Ni5B2 (C2/c) was studied in r2SCAN, where its ΔHf equals -0.3 eV atom⁻¹. Fe2SiO4 olivine was studied in r²SCANh, where its ΔHf equals -2.2 eV atom⁻¹. Measurements on it find a formation enthalpy of -1480 kJ/mol (orthorhombic). Within r²SCAN+rVV10, Ni4Fe3Zr2 (C2/m) is found to have a ΔHf of -0.3 eV atom⁻¹. Within r2SCAN, NaCaTa2O6 (R32) is found to have a ΔHf of -3.0 eV atom⁻¹. Ga6Cu3Ca2 (R-3c) was studied in r²SCAN-L, where its ΔHf equals -0.3 eV atom⁻¹. Mn2V3O8 (Pca21) was studied in r²SCAN+U+rVV10, where its ΔHf equals -2.3 eV atom⁻¹. Dy2O2(CN2) (P-3m1) was studied in r2SCAN, where its ΔHf equals -2.4 eV atom⁻¹. Within r2SCAN, RhZr3O (Cmcm) is found to have a ΔHf of -1.5 eV atom⁻¹. layered perovskite VSr2O4 was studied in r²SCAN+U, where its ΔHf equals -3.0 eV atom⁻¹. Within r2SCAN, NaAuGe (Imm2) is found to have a ΔHf of -0.3 eV atom⁻¹. Within r²SCAN+rVV10, Ti2ErNaO6 (Pmc21) is found to have a ΔHf of -3.4 eV atom⁻¹. Within r2SCAN, Hf3MoZn2 (P-3m1) is found to have a ΔHf of -0.2 eV atom⁻¹. Al3PdY3Ge2 (P-62m) was studied in r2SCAN, where its ΔHf equals -0.9 eV atom⁻¹. Within r2SCAN, Zn3Rb2O4 (C2/c) is found to have a ΔHf of -1.6 eV atom⁻¹. Tb5Ni2Sb (I4/mcm) was studied in r²SCAN+rVV10, where its ΔHf equals -0.6 eV atom⁻¹. Within r2SCAN, Zn2Sr3As4 (C2/m) is found to have a ΔHf of -1.0 eV atom⁻¹.